According to rVV10, a two-dimensional structure of S₃Se₂Sn₃Te (Cm, #8) (2 layers) has a cleavage energy of 0.4 J/m².

According to HSE06, a neutral Oᵢ center in OZr₄ (R-3, #148) (30-atom cell) has a density of states within about 0.4 eV of the Fermi level of 0.372 states/eV per atom.